Task: estimate the HSE result for a substitutional selenium impurity at the sulfur site in rhombohedral Cd₂Hg₂STe₃ (R3m, No. 160) (1 in 4).
Answer: calculated highest occupied to lowest unoccupied eigenvalue gap 0.146 eV

Task: estimate the PET-OMat-S (machine-learned potential) result for a substitutional palladium impurity at the copper site in orthorhombic AgCuIn₄ (Cccm, No. 66) (1 in 6).
Answer: energy of substitution -1.19 eV

Q: What does r²SCAN+D4 give for a neutral Ca vacancy in BaCaBiBr (R-3m) (32-atom cell)?
A: The net spin magnetic moment per cell is 2 μ_B and the largest local spin magnetic moment μ_spin is 0.293 μ_B.

Q: What does PBEsol+DMFT give for tetragonal Ti₈Mn₂Co₅Rh (I4/mmm, No. 139)?
A: The calculated bandgap energy is 0.00 eV.

Q: What does GGA-PBEsol give for In2AlPSb2 (I-4m2)?
A: The Debye temperature (elastic) is 248.3 K.

Q: What does r²SCAN give for orthorhombic Ag₂GeSSe₂ (Cmc2₁, No. 36)?
A: The formation enthalpy is -0.25 eV per atom.

Task: estimate the HSE result for BaGaAlSeS3 (Aem2).
Answer: calculated bandgap energy 3.53 eV

Task: estimate the HSE result for a neutral selenium antisite on the sulfur site (site 2 of 3) in triclinic Ge₇S₃SeTe₃ (P1, No. 1) (70-atom cell).
Answer: calculated width of the largest electronic gap close to E_F 0.275 eV and calculated highest occupied to lowest unoccupied eigenvalue gap 0.275 eV